First-principles data

With DFT (PBEsol), we obtain for monoclinic NiCuIn2 (P2/m, no. 10) a density of 8.426 g/cm³, a mean distance to the nearest neighbour of 2.601 Å, a lattice constant a of 5.301 Å, a lattice constant b of 4.383 Å, a lattice constant c of 8.956 Å and a β of the conventional cell of 90.91 °.
With DFT (PBE), we obtain for tetragonal CaLaAlO4 (I4mm, no. 107) a volume of 12 Å³/atom.
With DFT (PBE), we obtain for rhombohedral ordered MgSn0.5Si0.5O3 (R3, no. 146) a shear modulus (Hill average) of 88.50 GPa, a Young's modulus (Hill average) of 223.0 GPa, an elastic constant C11 of 330.4 GPa, an elastic constant C12 of 126.8 GPa and an elastic constant C13 of 65.14 GPa.
With DFT-LDA, we obtain for orthorhombic Hf2TiSiO8 (Cmm2, no. 35) (remark: doubtful: it includes the strain energy of another functional's geometry) a formation energy of -3.4 eV/atom.
Calculations on orthorhombic GeMoN2F4 (Amm2, no. 38) with PBE+D3(BJ) yield a lattice constant a of 5.841 Å, a density of 3.774 g/cm³ and a mean distance to the nearest neighbour of 1.771 Å.
As measured, unstrained ZnS (phase not stated) has a hole mass of 0.57 m_e (average weighted mass). Calculations on 15R-zinc monosulfide (R3m, no. 160) (ε_[11-20] = -3.6%, uniaxial) with DFT (PBEsol) yield a hole mass (harmonic mean over directions) of 0.416 m_e, an energy relative to the unstrained cell of 7.981 meV/atom and a uniaxial stress, positive in tension of -3.584 GPa.
Calculations on monoclinic LiScVS4 (P2/m, no. 10) with SevenNet-l3i5 (machine-learned potential) yield a lowest optical phonon at the zone centre (negative if imaginary) of -51.86 cm⁻¹.
Calculations on MoSSe (P3m1) with HSE06@PBE yield a theoretical smallest direct gap of 1.725 eV.
With DFT (PBEsol), we obtain for tetragonal PbTi2SnO6 (P4/mmm, no. 123) a theoretical smallest direct gap of 1.288 eV.
With r2SCAN+D3(BJ), we obtain for Mo2Se3Te (Imm2) (+3% biaxial strain in the (010) plane, other dimensions held) a mean distance to the nearest neighbour of 2.581 Å, a shortest distance from Se to its first shell of neighbours of 2.535 Å and a longest distance from Se to its first shell of neighbours of 2.566 Å.
With revTPSS, we obtain for triclinic IrCu (P-1, no. 2) (remark: doubtful: it includes the strain energy of another functional's geometry) a formation energy of 0.5 eV/atom.
With DFT (PBE), we obtain for PbSi4C5 (R3m) a hole mass (harmonic mean over directions) of 0.610 m_e.
With r2SCAN meta-GGA, we obtain for orthorhombic ordered Sn0.25Ge0.25Si0.5O2 (Cmm2, no. 35) (under biaxial strain of -3% in the (001) plane) a mean electron effective mass of 0.35 m_e.
Calculations on orthorhombic In2TeO (Ama2, no. 40) with MACE-MPA-0 (machine-learned potential) (remark: doubtful: it relaxed to a cell whose proportions differ from the given one's by over 8%) yield a volume of 28 Å³/atom.
Calculations on Li2Au3F6 (C2/m) with optB88-vdW (remark: doubtful: it relaxed to a cell whose proportions differ from the given one's by over 8%) yield a formation energy of -1.5 eV/atom.
In experiments on AlAs (F-43m), the hardness is 505 kgf/mm² (zincblende), the longitudinal speed of sound is 5.7 km/s (approximate, derived from GaAs/AlAs superlattice line frequencies with elastic model, along growth axis, Raman folded acoustic phonons) and the Debye temperature is 417 K (sphalerite). Calculations on aluminium arsenide (AlAs) with GFN1-xTB (tight binding) yield a Vickers hardness (empirical estimate) of 4.142 GPa, a longitudinal speed of sound in a polycrystal of 5.148 km/s, a transverse speed of sound in a polycrystal of 2.652 km/s and an elastic Debye temperature of 317.0 K.
With PET-MAD-S 1.6 (machine-learned potential), we obtain for In5N4As (R3m) a volume of 18 Å³/atom.
With HSE06@PBE, we obtain for rhombohedral Cs6OCl4 (R-3c, no. 167) a theoretical smallest direct gap of 3.713 eV.
With DFT (PBE), we obtain for tetragonal lanthanum oxytelluride (La2O2Te) (I4/mmm, no. 139) (at the lattice parameters of Dy2O2Te) a mean distance to the nearest neighbour of 2.543 Å and a mean distance from the La site to its 4 nearest neighbours of 2.328 Å.
Calculations on monoclinic K2BiSbS4 (C2/m, no. 12) with DFT (PBEsol) yield a formation energy of -0.8 eV/atom.
With MACE-MPA-0 (machine-learned potential), we obtain for AlB2-type scandium diboride (ε_[1-100] = -1.5%, uniaxial) (remark: without LO-TO splitting) a highest zone-center phonon frequency of 767 cm-1.
Calculations on rhombohedral PbSiCSn (R3m, no. 160) (at a pressure of 1.5 GPa) with rev-vdW-DF2 yield a change in volume of -2.343 %.
Calculations on cubic ordered Ge0.125Si0.875 (P-43m, no. 215) (uniaxial ε_[111] = +2%, ε_⊥ = 0) with GW (G0W0@PBE) yield a theoretical band gap of 0.8 eV.
Calculations on rhombohedral ordered Sc0.6In0.2Al0.2N (R3m, no. 160) with PET-OMat-S (machine-learned potential) yield a formation energy of -1.3 eV/atom.
With MACE-MPA-0 (machine-learned potential), we obtain for In4AlN5 (R-3m) (remark: without LO-TO splitting) a highest zone-center phonon frequency of 584 cm-1.
Experimentally, BN (F-43m) has a band gap of 6.36 eV (cubic, indirect). With GW (G0W0@LDA), we obtain for cubic boron nitride (BN) (F-43m, no. 216) a theoretical band gap of 6.2 eV.
With DFT (PBEsol), we obtain for tetragonal SrAu2Se4 (I4_1/a, no. 88) (remark: doubtful: it includes the strain energy of another functional's geometry) a formation energy of -0.6 eV/atom.
Calculations on a sheet of Bi2S3 (on the lattice of Bi2Se3) with PET-OMat-S (machine-learned potential) (remark: without LO-TO splitting) yield a highest zone-center phonon frequency of 234 cm-1.
Calculations on a two-dimensional (2D) nanosheet of ordered MoS0.5Se1.5 with rev-vdW-DF2 (remark: doubtful) yield an electron affinity of 3.8 eV.
Calculations on trigonal GaAl2P3 (P3m1, no. 156) (at the lattice parameters of GaAl2As3) with HSE06@PBE yield a theoretical smallest direct gap of 2.239 eV.
With r2SCAN meta-GGA, we obtain for cubic Y3GaP4 (Pm-3m, no. 221) a bulk modulus of 86 GPa.
Calculations on monoclinic Pt6Si5 (P2_1/m, no. 11) (ε_[010] = -2%, uniaxial) with SCAN yield a theoretical band gap of 0.0 eV.